Calculated properties

At the SevenNet-0 (machine-learned potential) level, Ta₃Hf₂ZrSb₂ in Pm, monoclinic shows a lowest zone-center optical phonon frequency (negative if imaginary) of 65.80 cm⁻¹.